Computed values

At the HSE06@PBE level, a freestanding sheet of SnSe$_2$ (tin selenide) (bilayer, 180° twist, Se on top of Se) shows an ionization energy of 6.44 eV. At the r²SCAN level, NbAs in I41md shows a formation energy of -0.78 eV per atom. At the PBEsol level, tetragonal intermetallic NiPd in P4/mmm (3/3 SL) shows a magnetic moment of 0.44 μB per atom. At the PBE level, orthorhombic ZrHfO$_4$ (zirconium hafnium oxide) in Cmmm shows a hole mass (harmonic mean over directions) of 2.056 m_e. At the rev-vdW-DF2 level, a freestanding sheet of PbSe (lead selenide) (two monolayers stacked with a 180° twist, lead over hollow sites) (remark: doubtful) shows an electron affinity of 5.92 eV. At the PBE+D3 level, a sheet of SbGaSe2S (two layers, turned 180°, Se over S) (remark: doubtful) shows an electron affinity of 4.87 eV. At the PBE level, Cd3SSeTe in Cm shows a density of 5.231 g/cm³, a mean distance to the nearest neighbour of 2.642 Å, a lattice constant a of 14.66 Å, a lattice constant b of 4.421 Å, a lattice constant c of 6.231 Å and a β of the conventional cell of 115.1 °. According to PBEsol, rhombohedral CaPbCl$_4$ (calcium lead chloride) in R-3m (1/1 SL) has a static dielectric constant of 16.7. At the rev-vdW-DF2 level, a freestanding sheet of MoTe$_2$ (molybdenum telluride) (2L, θ = 0°, Te-over-hollow registry) shows a lattice constant a of 3.544 Å, a mean distance to the nearest neighbour of 2.732 Å, a height between the outermost atoms of 10.73 Å and a spacing of the two layers' centres of 7.111 Å. At the PET-OMat-S (machine-learned potential) level, tetragonal intermetallic CoNiCu$_2$Al$_4$ in P4/mmm (2/2 SL) shows a formation energy of -0.43 eV per atom. According to PET-OMat-S (machine-learned potential), hexagonal SnSiC$_2$ in P6$_3$mc has a volume of 13.4 Å³ per atom. At the WC level, cubic perovskite MgRbF3 in Pm-3m shows a computed band gap of 6.82 eV. According to r²SCAN, orthorhombic intermetallic NbWRe in Cmmm (1/1 SL) has a volume of 16.1 Å³ per atom. According to LDA, Ge4SSeTe2 in Pm has a formation energy of -0.12 eV per atom. At the PET-MAD-S 1.6 (machine-learned potential) level, tetragonal Cs$_2$Na$_2$TeS in P4mm (1/1 SL) shows a bulk modulus of 18 GPa. According to RPBE, Fe2SeTe in P-6m2 (remark: doubtful: it includes the strain energy of another functional's geometry) has a formation energy of 0.08 eV per atom.